First-principles data

CH6BF4N3 (space group #160), pressure: 2 GPa
functional: GLLB-SC
conduction-band effective mass: 2.69 m_e

Pb1 Y1 Zn1 (space group #194)
functional: HISS
near-Fermi-level density of states (DOS, window half-width ≈ 0.4 eV): 0.120 states/eV per atom

Ge2 Nb2 W1 (space group #127)
functional: PBEsol
remark: without LO-TO splitting
top zone-centre optical mode: 306 cm⁻¹

Sb1 Se3 Te1 (space group #11), pressure: 3 GPa
functional: OFR2
computed band gap: 0.00 eV

Cd2 Hg2 S1 Te3 (space group #156), (0001) biaxial strain, ε = -1%
functional: HSE06
volume: 32.5 Å3/atom

Ba1 Mn1 Sb1 (space group #129)
functional: HSE06
remark: not the ground state
near-Fermi-level density of states (DOS, window half-width ≈ 0.2 eV): 0.243 states/eV per atom
spin polarization near E_F: -76.08 %
maximum site-projected spin moment: 4.180 Bohr magnetons

Nb1 Ru4 V1 Zn2 (space group #123)
functional: LAK
computed band gap: 0.00 eV

FeMn2Pt3 (space group P3m1)
functional: HSE06
remark: not the ground state
total magnetic moment per atom: 2.10 μB/atom

Co4 Cu3 Si1 (space group #139)
functional: PBEsol+DMFT
largest local d moment surviving at long times in the paramagnet: 0.536 Bohr magnetons
largest equal-time local magnetic moment of any d shell: 1.466 Bohr magnetons
quasiparticle mass enhancement: 1.864

Bi1 Cu2 In1 (space group #25)
functional: PET-OMat-S (machine-learned potential)
heat of formation: 0.24 eV/atom

Hg1 Pb1 Se2 (space group #156)
functional: PET-OMAD-S (machine-learned potential)
volume: 29.0 Å3/atom

Cl1 F3 Sn1 (space group #63), pressure: 4 GPa
functional: HSE06+D3
volume: 16.4 Å3/atom

Pt1 Sr1 Tl6 (space group #123)
functional: OFR2
near-Fermi-level density of states (DOS, window half-width ≈ 0.2 eV): 0.377 states/eV per atom

La2 O6 Sr1 Ta1 (space group #148)
functional: SevenNet-l3i5 (machine-learned potential)
Hill-averaged shear modulus G_H: 31.00 GPa
aggregate Young's modulus Y (VRH): 82.30 GPa
c11: 159.2 GPa
c12: 78.99 GPa
c13: 47.33 GPa
c33: 91.98 GPa

Cr1 Ni12 Sn3 (space group #123)
functional: SevenNet-l3i5 (machine-learned potential)
remark: without LO-TO splitting
top zone-centre optical mode: 278 cm⁻¹

La1 Si2 Ta2 (space group #139)
functional: PBEsol
heat of formation: -0.62 eV/atom

Ba1 Pd1 Sn2 (space group #62)
functional: MS-PBEl
remark: doubtful: it includes the strain energy of another functional's geometry
total energy with respect to the Cmcm structure: 121.0 meV per atom

Al3 B1 P4 (space group #38)
functional: WC
computed band gap: 0.84 eV

vacancy-ordered double perovskite rubidium hexachlorostannate (space group #225), constrained to the Cs2SnCl6 lattice
functional: PBEsol
compression modulus: 8 GPa

As1 Br1 Cl2 Mn3 (space group #6), constrained to the Cd3AsCl2Br lattice
functional: r2SCAN
total magnetic moment per atom: 2.14 μB/atom

Ca1 S3 Sn2 (space group #164), pressure: 1.5 GPa
functional: HSE06
computed band gap: 0.83 eV

Bi2 Cl1 S4 Y1 (space group #12), pressure: 1.5 GPa
functional: HSE06
computed band gap: 2.51 eV

Br2 S1 Sn2 (space group #166)
functional: rev-vdW-DF2
volume: 29.9 Å3/atom

Al1 Co5 (space group #123)
functional: PBEsol
total magnetic moment per atom: 1.22 μB/atom